crystal & symmetry & system & theory & remark & result \\
\hline
NH3 adsorbed on bare rutile SnO2(110) & - & coverage 0.78 per nm², intact & r2SCAN+rVV10 & - & shortest bond from adsorbate N to surface Sn 2.22 Å; shortest hydrogen bond (N-H···O, from the adsorbate's H to the acceptor) 1.94 Å; largest change in N-H bond length on adsorption 0.024 Å \\
aqueous conversion of [Pd(SO4)(H2O)3] (square planar, singlet, ligand bound by 1 sulfuryl O) to [Pd(SO4)(H2O)2] (square planar, singlet, ligand bound by 2 sulfuryl O) & - & balanced by liquid water; ligand, in any protonation state: sulfate & r2SCAN-D4/SMD//B3LYP-D4 with no outer waters & not checked against measurements & standard Gibbs energy change at 25 °C -0.9 kJ/mol \\
gas-phase dissociation SiH3(NEt2) → SiH2(NEt2) + H & - & - & PBE0-D3(BJ)//ωB97X-D3(BJ) & not checked against measurements & bond dissociation energy at 0 K 3.55 eV \\
adsorbate-free anatase TiO$_{2}$(101) & - & reaction Ti* + CH3OH(g) → Ti(OCH3)* + H* (on O) at a top Ti atom (originally bonded to 5 O), A = 1.55 nm² per surface cell & HSE06-D3(BJ)//r2SCAN+rVV10 & not checked against measurements & reaction energy of the ligand's uptake -0.94 eV \\
the aqueous conversion of [Ti(C6H5O)(OH)3(H2O)] (distorted trigonal bipyramidal, singlet, ligand bound by 1 phenolic O) to [Ti(C6H5O)(OH)3] (tetrahedral, singlet, ligand bound by 1 phenolic O) & - & balanced by liquid water; ligand, in any protonation state: phenolate & r2SCAN-D4/SMD//B3LYP-D4 with no outer waters & not checked against measurements & standard Gibbs energy change at 25 °C -1.2 kJ/mol \\
4H-SiC & P63mc & Sc on Si's site next to interstitial H, 4H polytype, charge -2, Cs symmetry, atom: the defect's H, with 3 Si, 1 Sc and 3 C as neighbours & r2SCAN & - & single-atom (Einstein) wavenumber (stiffest axis, with all other atoms held) 1677 cm-1; single-atom (Einstein) wavenumber (middle axis, with all other atoms held) 1295 cm-1; single-atom (Einstein) wavenumber (softest axis, with all other atoms held) 1240 cm-1 \\
a-GaZnO (Ga:Zn = 5:1) & - & Ga atom (neighbours O at 1.86, 1.92, 1.92, 2.04 and 2.13 Å; nearest metal Ga at 3.01 Å; 4.83 Å from the defect) at an O vacancy holding two H (charge +1; as H2; the missing O was bonded to 3 Ga; nearest metals Ga at 1.7 Å, Ga at 2.6 Å, Ga at 2.8 Å, Ga at 2.9 Å and Ga at 3.4 Å) & LAK on r2SCAN geometries & a learned potential made the glass; this form is never the stable one in HSE06 & net s spin on the atom (in its PAW sphere) 0.003 electrons; net p spin on the atom (in its PAW sphere) 0.002 electrons; net d spin on the atom (in its PAW sphere) 0.001 electrons \\
amorphous Al$_{2}$O$_{3}$ slab terminated by 7.2 F per nm² & - & aniline adsorbed, slab cell with a surface area of 1.11 nm² & transition-state theory on ωB97M-V//r2SCAN+rVV10 & not checked against measurements; includes a rearrangement of the surface; one patch of a glass that a learned potential made; the slab has a lower form & Arrhenius activation energy of molecular desorption (250 °C) 1.98 eV; log10 of the rate constant of molecular desorption in s⁻¹ (150 °C) -5.3; log10 of the rate constant of molecular desorption in s⁻¹ (250 °C) -0.8; log10 of the rate constant of molecular desorption in s⁻¹ (350 °C) 2.2; log10 of the rate constant of molecular desorption in s⁻¹ (450 °C) 4.4 \\
amorphous indium gallium zinc oxide with an atomic ratio of In:Ga:Zn = 1:1:2 & - & O atom (bonded to 1 In, 1 Ga and 1 Zn; to 1 In, 1 Ga and 2 Zn without the defect; 2.82 Å from the defect) at an O vacancy (charge +2; the missing O was bonded to 2 In and 2 Zn; nearest metals Zn at 1.7 Å, In at 2.6 Å, Ga at 3.0 Å, Zn at 3.1 Å and Zn at 3.2 Å) & r2SCAN & such values missed their lab check; a learned potential made the glass; includes a lasting rearrangement of the glass & quadrupole coupling C_Q of ¹⁷O 3.28 MHz; field-gradient asymmetry η 0.85 \\
reaction SiCl$_{3}$N(CH$_{3}$)$_{2}$(a) → SiCl$_{2}$N(CH$_{3}$)$_{2}$(a) + Cl(a) on IrSi(011), Si termination, b < a < c axis convention & - & - & harmonic transition-state theory on RPBE//rev-vdW-DF2 & the reactant is unbound in this method, so this means little & log10 of the forward rate constant in s⁻¹ (200 °C) 7.0; log10 of the forward rate constant in s⁻¹ (300 °C) 7.9; log10 of the forward rate constant in s⁻¹ (400 °C) 8.6 \\
diamond cubic Si & Fd-3m & C on Si's site next to Zn on Si's site, charge -1, spin 1/2, about Cs symmetry, nucleus: Si with 4 Si at 2.36 to 2.38 Å, 3.9 Å from the atom with the most spin, mean of 2 alike & r2SCAN on HSE06 geometries & - & net spin on the atom (in its Voronoi cell) 0.033 electrons \\
isolated Mo_ad on W(110) (biaxial tension, ε = 3%) & - & - & r2SCAN+rVV10 & this method missed its lab check on metal adatoms & adsorption energy from the free atom (negative if bound) -5.460 eV \\
Si vacancy near the SiO$_{2}$/4H-SiC interface, with SiO$_{2}$ on both polar faces & - & SiO$_{2}$ on carbon-face (000-1) 4H-SiC, site in the SiC 3.8 Å away from interface 2, with 4 nearest-neighbour C & HSE06 & one site in one model; this method missed its lab check & vertical level above valence band of 4H-SiC (charge -2 to -3) 3.33 eV; relaxation energy after the vertical transition (charge -2 to -3) 0.39 eV; vertical level above valence band of 4H-SiC (charge -3 to -2) 2.55 eV; relaxation energy after the vertical transition (charge -3 to -2) 0.38 eV; mass-weighted displacement ΔQ between the charge states (-2/-3) 1.0 amu^½ Å \\
O vacancy near the amorphous Al$_{2}$O$_{3}$/amorphous InGaZnO$_{4}$ interface & - & interface 2, depth 1.4 Å into a-Al$_{2}$O$_{3}$, 3 aluminum neighbors & HISS & one site in one model; shallow levels aren't counted; a nearby site is lower; a lower state of another sort isn't counted; a lower structure may be missing & stable charge across the gap of amorphous InGaZnO4 2 e \\
monoclinic zirconium dioxide & - & C$_{O}$, charge -1, spin 1/2, on the O site with 4 Zr at a mean 2.21 Å, about C1 symmetry, nucleus: O with 4 Zr at 2.16 to 2.25 Å, 2.69 Å from the atom with the most spin & r2SCAN on HSE06 geometries & this charge is never the stable one & quadrupole coupling eQVzz/h of ¹⁷O -0.70 MHz; net spin on the atom (in its Voronoi cell) 0.034 electrons \\
the aqueous cleavage of the Ge-H bond of Ge(GeH3)(OH)2-H (a cluster model of germanium) by HF2⁻ & - & 3 further explicit waters, etchant at 1 mol/L, associative path & B3LYP-D4/C-PCM & this method missed its lab check; ωB97M-V's barriers for Ge and SiGe are far above those from measured etch rates & Gibbs energy rise at 25 °C (between the two points that set ωB97M-V's barrier) 122.0 kJ/mol \\
AlN(0001) (top-layer Al sites: 75% Al-NH$_{2}$, 25% Al-NH$_{3}$) & - & etch step *Al + *NH2 + HF(g) → *Al-F + NH3(g) (HF turning NH2 into NH3), 1.00 nm² slab model & RPBE//r2SCAN+rVV10 & not checked against measurements; a higher saddle may lie on the way; the polar slab has an unscreened field; the saddle covers only a later part of the step; the saddle covers only part of the step & reverse barrier (from the adsorbed products) 1.11 eV \\
iridium & Fm-3m, #225 & freestanding 1.36 nm thick membrane with (110) surface orientation, made, d = 10 ML, current parallel to [1-10], T = 300 K & r2SCAN & not checked against measurements & ballistic conductance per width (Fermi level shifted by -0.2 eV) 25.9 G₀/nm; ballistic conductance per width (Fermi level shifted by -0.1 eV) 26.9 G₀/nm; ballistic conductance per width (Fermi level shifted by +0.1 eV) 26.6 G₀/nm; ballistic conductance per width (Fermi level shifted by +0.2 eV) 28.3 G₀/nm \\
ZrCl$_{3}$⁺ + NH$_{2}$ dissociation channel of isolated ZrCl$_{3}$(NH$_{2}$)⁺ & - & - & ωB97M-V//ωB97X-D3(BJ) & not checked against measurements & dissociation energy at 0 K 2.35 eV \\
(101)-oriented alpha-cristobalite SiO$_{2}$ with 4.9 Q3 Si-OH surface sites per nm² & - & band of the O-H stretch of hydrogen-bonded OH bonded to Si (the higher in wavenumber of 2 such; one mode per cell) at the reacting site after the step O-H* + Hf(MeCp)2Me(OMe) → O-Hf(MeCp)2(OMe)* + CH4, A$_{cell}$ = 1.6 nm² & PBEsol & not checked against measurements; the product may have lower forms; rough, from few k-points & infrared intensity (per cell, summed over both in-plane directions) 910 km/mol \\
RhAl & Pm-3m & randomly placed Al vacancies, 6.1 per 100 lattice sites, or 12% of the Al sites & PBEsol & - & shortest distance from Al to the nearest Al 2.81 Å; shortest distance from Al to the nearest Rh 2.45 Å; shortest distance from Rh to the nearest Rh 2.58 Å \\
gaseous IrCl(CO)2⁻ & - & doublet, anion of: dicarbonylchloroiridium & ωB97X-D3(BJ) & - & Ir-Cl distance 2.364 Å; Ir-C distance (center to ligand) 1.830 Å; C-Ir-C angle 95 degrees; smallest C-Ir-Cl angle 121 degrees; largest C-Ir-Cl angle 144 degrees \\
reaction SiI2OH* → SiIOH* + I* on CsCl-type RuSi(110) & - & - & non-spin-polarized r2SCAN+rVV10//rev-vdW-DF2 & the same calculation in rev-vdW-DF2 missed its lab check; these minima needn't be the lowest & forward barrier from the local minimum just before the transition state 0.174 eV; reverse barrier from the local minimum just after the transition state 0.017 eV \\
gas-phase dissociative ionization e⁻ + Ru(C2Me2)(CO)4 → Ru(C2Me2)(CO)3⁺ + CO + 2 e⁻ & - & C2Me2: 2-butyne & B2GP-PLYP-D3(BJ)//ωB97X-D3(BJ) & not checked against measurements & thermochemical threshold energy at 0 K 8.58 eV \\
IrAl & Pm-3m & Pt on Ir's site at the antiphase boundary on (110), with a shift of 1/2[1-11], after sliding sideways from the ideal structure & RPBE on r2SCAN geometries & not checked against measurements & segregation energy (on the site nearest the fault plane, negative if bound) -0.764 eV \\
Mg–O$_{2}$CH bond cleavage in gas-phase Mg(O$_{2}$CH) & - & - & r2SCAN-D4//ωB97X-D3(BJ) & not checked against measurements & bond dissociation energy at 0 K 3.70 eV \\
reaction cyclo[CH2CH2CH2CHCH]* → cyclo[CH2CH2CHCHCH]* + H* on N-terminated ε-TaN(10-11) & - & - & harmonic transition-state theory on optB88-vdW//rev-vdW-DF2 & the same calculation in rev-vdW-DF2 missed its lab check on barriers & log10 of the forward rate constant in s⁻¹ (200 °C) 7.1; log10 of the forward rate constant in s⁻¹ (300 °C) 8.1; log10 of the forward rate constant in s⁻¹ (400 °C) 8.9; log10 of the backward rate constant in s⁻¹ (300 °C, per site at unit coverages) 2.3; log10 of the reaction probability per collision from the gas (300 °C) 0.0 \\
hafnon (hafnium orthosilicate) & - & V$_{O}$, N↑ − N↓ equivalent to 1 μB at q = -1 and 0 μB at q = -2 & HSE06 & one charge is never the lowest (negative U); the spin is unsure; a lower electronic state was found; such values missed their lab check & emission width at 0 K (hole capture at charge -2) 0.51 eV \\
bare β-Si3N4(0001) & - & N atom (in C3H8N; bonded to 2 C, and to Si of the surface) of the adsorbed product of the step Hf(NEtMe)4 → Hf(NEtMe)3* + NEtMe*, coverage 0.67 per nm² & PBEsol ΔSCF on r2SCAN+rVV10 geometries & its lab check passed, but had no case like this; the surface is metastable, as it has a lower form; the product may have lower forms & core-level N 1s binding energy (from the vacuum level of the adsorbate-free surface, calibrated to one measured line) 403.60 eV; core-level N 1s binding-energy shift (relative to the substrate's own line) 0.79 eV \\
amorphous indium gallium zinc oxide with an atomic ratio of In:Ga:Zn = 2:2:1 & - & Zn atom (neighbours O at 1.92, 1.99, 2.00 and 2.01 Å; nearest metal Zn at 2.91 Å), non-defective cell, melt-quench realization 7 & LAK ΔSCF on r2SCAN geometries & not checked against measurements; a learned potential made the glass & core-level Zn 2p binding-energy shift (relative to its element's mean in the defect-free film) -0.44 eV \\
amorphous WO$_{3}$ surface bearing 4.1 OH groups per square nanometer, a model of the native oxide on W metal & - & tetrakis(dimethylamido)hafnium adsorbed on a full inhibitor layer of (dimethylamino)trimethylsilane (bound by SiMe3(NMe2) + H* → SiC3H9* + C2H7N; 2.7 per nm²), slab cell with a surface area of 1.46 nm² & transition-state theory on r2SCAN+rVV10 & not checked against measurements; one patch of a glass that a learned potential made; with estimated vibrations & log10 of the rate constant of molecular desorption in s⁻¹ (150 °C) 12.4 \\
amorphous indium gallium zinc oxide with an atomic ratio of In:Ga:Zn = 3:1:1 & - & random atom, no defects introduced & r2SCAN ΔSCF & not checked against measurements; a learned potential made the glass & core-level O 1s binding-energy shift (relative to its element's mean in the defect-free film, mean over the 5 sites where it's bonded to 3 In) -0.43 eV; core-level O 1s binding-energy shift (relative to its element's mean in the defect-free film, mean over the 7 sites where it's bonded to 3 In and 1 Ga) 0.29 eV; core-level O 1s binding-energy shift (relative to its element's mean in the defect-free film, mean over the 4 sites where it's bonded to 4 In) -0.05 eV; core-level Zn 2p binding-energy shift (relative to its element's mean in the defect-free film, mean over 8 sites) -0.10 eV; core-level Zn 2p binding-energy shift (relative to its element's mean in the defect-free film, lowest of 8 sites) -0.31 eV; core-level Zn 2p binding-energy shift (relative to its element's mean in the defect-free film, highest of 8 sites) 0.10 eV \\